Calculations on an In(Al)^{0} center (site 3 of 3) in Al3GaInSb5 (Imm2) (50-atom cell) with HSEsol yield a calculated largest E_g near the Fermi energy of 1.204 eV and a calculated occupied-unoccupied gap of 1.204 eV.

Calculations on an In(Sn) center (site 1 of 2) in GeMgO6Sn2 (R3) (1 in 8) with DFT-PBEsol yield a calculated largest E_g near the Fermi energy of 1.530 eV and a calculated occupied-unoccupied gap of 0.000 eV.

With DD-r2SCANH, we obtain for a He(i)^{0} center in Br4Te (C2/c) (30-atom cell) a calculated largest E_g near the Fermi energy of 3.602 eV and a calculated occupied-unoccupied gap of 3.602 eV.

With DFT-r2SCAN, we obtain for a Ta(Ti) center in Al2Cl8Ti (C2/c) (1 in 4) a calculated largest E_g near the Fermi energy of 0.780 eV and a calculated occupied-unoccupied gap of 0.746 eV.

Calculations on an Au(Cd) center in α-CdCs2I4 (P21/m) (1 in 4) with DFT-PBEsol yield a calculated largest E_g near the Fermi energy of 2.308 eV and a calculated occupied-unoccupied gap of 0.000 eV.

Calculations on a Te(Sb) center (10-fold site) in AuKRbSb (Amm2) (1 in 8) with r2SCAN+D3(BJ) yield a calculated largest E_g near the Fermi energy of 0.797 eV and a calculated occupied-unoccupied gap of 0.000 eV.

With LAK, we obtain for a Se(Cl) center in AgCl6KRu (P312) (16.7% Se) a calculated largest E_g near the Fermi energy of 0.998 eV and a calculated occupied-unoccupied gap of 0.394 eV.

Calculations on a Rh(In) center in pyrochlore Ge2In2O7 (1 in 8) with HISS yield a calculated largest E_g near the Fermi energy of 3.566 eV, a calculated occupied-unoccupied gap of 3.566 eV, a total magnetic moment per cell of 2 μB and a maximum local spin moment of 1.424 μB. Experiment gives undoped Ge2In2O7 (C2/m) a band gap of 4.43 eV.